Within DFT (r2SCAN), N-decorated Σ5 (310)[001] symmetric tilt GB in face-centred cubic Ir (solute coverage 1.07 atoms/nm²) (remark: this method missed its lab check) is found to have a lowest segregation energy E_seg,min with respect to the most stable solute site in bulk Ir (negative if bound) of -1.53 eV.